Simulation summary

| crystal | symmetry | method | magnitude of the volume change on inserting all its H [%] |
|---|---|---|---|
| trigonal AlGdGeH | #156 | r2SCAN | 5.0 |